Simulation summary

## O on C's site near the interface of SiO2 on the polar faces of 4H-SiC, 0.5 Å into the 4H-SiC from interface 1, the Si face, (0001), of 4H-SiC against SiO2, at a site bonded to 4 Si
HSE06 results
remark: one site in one model; shallow levels aren't counted; its depth differs with its charge
stable charge with the Fermi level at the VBM of 4H-SiC: 2 e
stable charge with the Fermi level at the CBM of 4H-SiC: 0.00 e

## one C atom replacing Si in the vicinity of the Al₂O₃/4H-SiC(0001) interface, Al₂O₃/4H-SiC(0001) (Si-face), interface 1, depth 1.0 Å in the 4H-SiC, coordinated by 3 C + 1 O
r²SCAN results
remark: one site in one model; shallow levels aren't counted; includes a wider rearrangement of the stack
stable charge with the Fermi level at the VBM of 4H-SiC: 0.00 e
stable charge with the Fermi level at the CBM of 4H-SiC: -2 e